Simulation summary

When SrZrN2 (P63/mmc) is calculated with r²SCAN, the total magnetic moment per atom is 0.0 Bohr magnetons per atom.
We ran r²SCAN on Ba₃ScRhBi₄ (P2₁2₁2₁) and found that its total magnetic moment per atom is 0.0 Bohr magnetons per atom.